MoF6 on the Si-terminated tetragonal MoSi2(112) surface at an initial Mo coverage of 19.4 atoms/nm², cell cross-section 1.24 nm^2 / RPBE//rev-vdW-DF2 (remark: the same calculation in rev-vdW-DF2 missed its lab check on clean surfaces; the surface itself rearranges; the layer rearranges into a lower form than its reference; an adsorbed state may be short-lived; a ligand has nearly left the adsorbed molecule; it binds differently on the clean surface) / weakening of adsorption relative to the clean surface (positive if weaker) -2.07 eV
H2 adsorbed on Ru(0001) precovered with 1.9 dmbd per nm², 1.59 nm² cell, dmbd: 2,3-dimethylbutadiene / rev-vdW-DF2 (remark: this method missed its lab check on clean surfaces; an adsorbed state may be short-lived; it may split as it lands; the clean surface's cell may differ in width) / weakening of adsorption relative to the clean surface (positive if weaker) 0.05 eV
atomic O adsorbed on Mo(110) precovered with 1.1 PhEt per nm², 1.75 nm² cell, PhEt: ethylbenzene / rev-vdW-DF2 (remark: this method missed its lab check on clean surfaces; the clean surface's cell may differ in width) / weakening of adsorption relative to the clean surface (positive if weaker) -0.03 eV
atomic H adsorbed on Ir(111) precovered with 1.9 acac per nm², 1.61 nm² cell, acac: acetylacetonate / optB88-vdW//rev-vdW-DF2 (remark: the same calculation in rev-vdW-DF2 missed its lab check on clean surfaces; the clean surface's cell may differ in width) / weakening of adsorption relative to the clean surface (positive if weaker) 0.02 eV